Simulation summary

formula & space group & system & functional & remark & result \\
\hline
monoclinic HfO$_2$ & P2$_1$/c & N in an interstitial position, total spin moment of 0 μB in the +1 charge state and 1 μB in the 0 charge state, with a metastable structure in the +1 charge state & r2SCAN + one-dimensional multiphonon theory with HSE06 coupling & a lower electronic state was found; one vibration describes it poorly; from an extrapolated curve; other routes probably dominate; such values missed their lab check badly, and real capture can be far faster & direct multiphonon capture cross-section at 300 K (electron capture at charge +1) 8.9e-18 cm² \\
α-quartz SiO2 & P3221 & interstitial C, net spin 1 μB at charge +1 and 0 μB at charge 0 & r2SCAN + one-dimensional multiphonon theory with HSE06 coupling & one charge is never the lowest (negative U); the same atoms are lower as another defect; such values missed their lab check badly, and real capture can be far faster & direct multiphonon capture cross-section at 300 K (hole capture at charge 0) 1.8e-17 cm² \\
3C-SiC & F-43m & vacancy of Si, net spin 1 μB at charge +1 and 0 μB at charge 0 & DD-r2SCAN + one-dimensional multiphonon theory with HSE06 coupling & the same atoms are lower as another defect; may be a broken-symmetry spin state; the spin is unsure; from an extrapolated curve; such values missed their lab check badly, and real capture can be far faster & direct multiphonon capture cross-section at 300 K (hole capture at charge 0) 1.3e-14 cm² \\
beta-Si$_3$N$_4$ & - & Fe in an interstitial position, spin magnetic moments of 3 and 2 μB in charge states +1 and 0, respectively & HISS + one-dimensional multiphonon theory with HSE06 coupling & other routes probably dominate; such values missed their lab check badly, and real capture can be far faster & direct multiphonon capture cross-section at 300 K (electron capture at charge +1) 6.9e-19 cm² \\
gallium nitride (GaN) & - & Cr substitutional on Ga, spin magnetic moments of 2 and 3 μB in charge states +1 and 0, respectively & DD-r2SCAN + one-dimensional multiphonon theory with HSE06 coupling & such values missed their lab check badly, and real capture can be far faster & direct multiphonon capture cross-section at 300 K (hole capture at charge 0) 1.2e-20 cm² \\
monoclinic Ga$_2$O$_3$ & - & Mn substitutional on Ga, at the Ga site with 6 O neighbors (average distance 2.00 Å), spin moment 4 μB in the 0 charge state and 5 μB in the -1 charge state & HISS + one-dimensional multiphonon theory with HSE06 coupling & the host also self-traps holes; from an extrapolated curve; other routes probably dominate; such values missed their lab check badly, and real capture can be far faster & direct multiphonon capture cross-section at 300 K (hole capture at charge -1) 2e-22 cm² \\
InGaZnO4 & P2/m & interstitial O, with its cations ordered, net spin 1 μB at charge -1 and 0 μB at charge -2 & HISS + one-dimensional multiphonon theory with HSE06 coupling & one charge is never the lowest (negative U); such values missed their lab check badly, and real capture can be far faster & direct multiphonon capture cross-section at 300 K (electron capture at charge -1) 1.9e-17 cm² \\
Si & - & Nb in an interstitial position, spin magnetic moments of 3 and 2 μB in charge states +2 and +1, respectively & r2SCAN + one-dimensional multiphonon theory with HSE06 coupling & such values missed their lab check badly, and real capture can be far faster & direct multiphonon capture cross-section at 300 K (hole capture at charge +1) 5.4e-18 cm² \\
sapphire (Al$_2$O$_3$) & - & Os substitutional on Al, total spin moment of 1 μB in the -4 charge state and 2 μB in the -5 charge state, with a metastable structure in the -4 charge state & DD-r2SCAN + one-dimensional multiphonon theory with HSE06 coupling & one charge is never the lowest (negative U); the same atoms are lower as another defect; an unsure charge correction; the repulsion is overstated; such values missed their lab check badly, and real capture can be far faster & direct multiphonon capture cross-section at 300 K (electron capture at charge -4) 2.2e-22 cm² \\
bixbyite In2O3 & Ia-3 & Al on In's site, on the In site with 6 O neighbours at a mean 2.18 Å, net spin 1 μB at charge +1 and 0 μB at charge 0, in a metastable form at charge +1 & HISS + one-dimensional multiphonon theory with HSE06 coupling & the host also self-traps holes; from an extrapolated curve; such values missed their lab check badly, and real capture can be far faster & direct multiphonon capture cross-section at 300 K (hole capture at charge 0) 2.2e-15 cm² \\
m-ZrO$_2$ & - & Si substitutional on Zr, total spin moment of 1 μB in the +1 charge state and 0 μB in the 0 charge state, with a metastable structure in the 0 charge state & HSE06 + one-dimensional multiphonon theory & it has rearranged away from the named sites; the host also self-traps holes; from an extrapolated curve; near or past the s-wave limit, so it only shows fast capture; such values missed their lab check badly, and real capture can be far faster & direct multiphonon capture cross-section at 300 K (hole capture at charge 0) 1.9e-14 cm²; direct multiphonon capture cross-section at 150 K (hole capture at charge 0) 2.7e-14 cm²; direct multiphonon capture cross-section at 450 K (hole capture at charge 0) 1.4e-14 cm²; direct multiphonon capture coefficient at 300 K (hole capture at charge 0) 1.2e-07 cm³/s; activation energy of the capture cross-section near 300 K (hole capture at charge 0) -0.02 eV \\
diamond (C) & - & Ru at a substitutional site, spin magnetic moments of 1 and 0 μB in charge states +1 and 0, respectively & HSE06 + one-dimensional multiphonon theory & other routes probably dominate; such values missed their lab check badly, and real capture can be far faster & direct multiphonon capture cross-section at 300 K (hole capture at charge 0) 7.4e-21 cm²; direct multiphonon capture cross-section at 150 K (hole capture at charge 0) 1e-20 cm²; direct multiphonon capture cross-section at 450 K (hole capture at charge 0) 6.1e-21 cm²; direct multiphonon capture coefficient at 300 K (hole capture at charge 0) 1.1e-13 cm³/s; activation energy of the capture cross-section near 300 K (hole capture at charge 0) -0.01 eV \\